First-principles data

- Ba3Pt2Bi4 (space group C2/m): r2SCAN+rVV10 (remark: metallic, and in good metals electrons carry most of the heat) B/G ratio 2.47, longitudinal wave velocity 2.78 km s⁻¹, transverse wave speed c$_T$ 1.42 km s⁻¹, Debye sound velocity v$_D$ 1.59 km s⁻¹, T$_{Debye}$ 148 K, amorphous limit of the lattice thermal conductivity 0.30 W/m·K